Computed values

When AgAu6Nb (space group C2/m) (-3.6% uniaxial strain parallel to [001]) is calculated with r2SCAN-L, the calculated band gap Eg is 0.00 eV.

When Al3Cu3Zr2Sc (space group Amm2) is calculated with HSE06, the calculated band gap Eg is 0.00 eV.

When MgLiCuSiSTe3 (space group P1) is calculated with HSE06, the calculated band gap Eg is 2.06 eV.

When W2Mo3Ni (space group Cm) is calculated with AM05, the calculated band gap Eg is 0.00 eV.

We ran HSE06 on CrCuBaAs2 (space group I-4m2) (↑↑↓ spin order) and found that its calculated band gap Eg is 0.00 eV.

When AuCdBa6 (space group I4/mmm) is calculated with HSE06, the calculated band gap Eg is 0.00 eV.

When VRe8 (space group I4/mmm) is calculated with mBEEF, the calculated band gap Eg is 0.00 eV.

We ran HSE03 on Co6HfTaTiSi6 (space group Fmm2) and found that its calculated band gap Eg is 0.00 eV.

We ran PBE0 on C6H4BrNO3 (space group P21/c) (at a pressure of 1 GPa) and found that its calculated band gap Eg is 3.01 eV.

We ran DSH on SnZnCl6 (space group R-3) and found that its calculated band gap Eg is 4.13 eV.

We ran r2SCAN+D4 on CTe2 (space group Ibam) (at a pressure of 6 GPa) and found that its calculated band gap Eg is 0.00 eV.

When Ti2W3Ta3 (space group Immm) (at a pressure of 12 GPa) is calculated with PBEsol, the calculated band gap Eg is 0.00 eV.